Y2SiCl2 (space group R-3m) (temperature: 600) was studied in scattering in proportion to the density of states in r2SCAN with spin-orbit coupling, where its Seebeck coefficient without doping at 600 K, with scattering in proportion to the density of states equals -257 μV/K.